{"formula": "BaBiSbSe2", "sg": "P21/m", "xc": "PET-MAD, harmonic, on a structure that the potential relaxed and DFT didn't", "minimum optical mode frequency at Γ from a machine-learning force field (MLFF, imaginary modes negative) [cm-1]": 8, "ω_max(Γ) (MLIP, no LO-TO splitting) [cm-1]": 177, "MLIP-predicted frequency of the softest cell-doubling mode (negative for an unstable mode) [cm-1]": 4, "frequency of the most unstable phonon mode with a machine-learned interatomic potential (negative, or 0 if all modes are stable) [cm-1]": 0, "upper limit of the phonon spectrum predicted by an ML potential [cm-1]": 181, "MLIP-predicted mean phonon wavenumber [cm-1]": 96}